DFT results

ordered Sn$_{0.5}$Si$_{0.5}$O$_2$ (No. 216)
functional: SevenNet-0+D3(BJ) (machine-learned potential)
shear modulus (Hill average): 23.31 GPa
Young's modulus (Hill average): 65.06 GPa
elastic constant C11: 120.0 GPa
elastic constant C12: 95.81 GPa
elastic constant C44: 36.14 GPa
Poisson's ratio (Hill average): 0.396

Mn$_2$CaSe$_3$ (No. 164)
functional: r2SCAN meta-GGA
remark: not the ground state
formation energy: -1.34 eV/atom

NbIr$_2$BiS$_8$ (No. 31), (001) biaxial strain, ε = -2%
functional: PBE+D3(BJ)
volume: 19.5 Å³/atom

PtSnS$_4$ (No. 12), (001) biaxial strain, ε = +1.5%
functional: optB88-vdW
energy relative to the unstrained cell: 3.081 meV/atom
mean in-plane stress, positive in tension: 1.478 GPa